Calculated properties

HSE06 gives BeHg2ZnTe4 (R3m) (+2.4% biaxial strain in the (10-10) plane) a V/N of 31.2 A^3/atom.
DD-RSH-CAM predicts that Mg₃Nb₂O₈ (#12) has a theoretical minimum direct band gap of 7.961 eV.
PBEsol gives V₂WNb₂ (#166) a V/N of 15.3 A^3/atom.
WC predicts that MgGa2GeN4 (I-42m) has an enthalpy of formation of -0.57 eV atom⁻¹.
LDA predicts that Cu4TiTe4 (I-42m) (remark: doubtful: it includes the strain energy of another functional's geometry) has an enthalpy of formation of -0.25 eV atom⁻¹.
r2SCAN+D3(BJ) predicts that KNbO₃ (#148) has a lowest zone-center optical phonon frequency (negative if imaginary) of 117.4 cm⁻¹, a mean electronic dielectric constant ε∞ of 3.613, a static refractive index n(0) averaged over directions of 1.901 and a double refraction (ne − no) of -0.321. In experiments on KNbO3 (Amm2), the electronic permittivity is 4.69, the refractive index is 2.21 (single crystal) and the size of the birefringence is 0.1478 (single crystal).
r2SCAN+D3(BJ)+SOC gives La₂Ag₂O₅ (#12) (2 GPa) a theoretical energy gap of 0.00 eV.
HISS+SOC gives Cs₂SnCl₂I₂ (#139) (+0.8% equibiaxial strain in (100)) (remark: without LO-TO splitting) a top zone-centre optical mode of 112 cm⁻¹.
PET-MAD-S 1.6 (machine-learned potential) gives MoRuAl (#107) a bulk modulus K of 184 GPa.
vdW-DF2 predicts that ZrTiS4 (Imma) has a V/N of 23.2 A^3/atom.
HSE06 gives MgCd₂HgS₂Se₂ (#6) a V/N of 26.6 A^3/atom.
r2SCAN predicts that AlZn (#8) has a total EPC strength λ of 0.427 and an electron mean free path (EMFP) at 300 K of 16.82 nm.
rigid-ion Morse (force field) gives Gd₂Si₂O₇ (#12) (20 GPa) (remark: doubtful: it relaxed to a cell whose proportions differ from the given one's by over 8%) a lowest zone-center optical phonon frequency (negative if imaginary) of 107.5 cm⁻¹.
HSE06 predicts that ZnCd₃STe₃ (#156) has a V/N of 31.4 A^3/atom.
PBEsol gives Mn₃CdN (#221) (remark: not the ground state) a density of electronic states g(E) within roughly 0.2 eV on either side of the Fermi level of 0.938 states/eV per atom, a spin polarization P close to the Fermi level of -18.82 %, a Hill-averaged shear modulus GH of 115.7 GPa, a VRH Young's modulus of 291.8 GPa, a single-crystal elastic constant C11 of 356.6 GPa and a single-crystal elastic constant C12 of 127.5 GPa.
HSE06+D3 gives LaFClI (#160) (+1.5% equibiaxial strain in (0001)) a theoretical minimum direct band gap of 4.362 eV, an energy difference ΔE with respect to the unstrained lattice of 4.463 meV per atom and a mean biaxial stress (tension positive) of 1.709 GPa.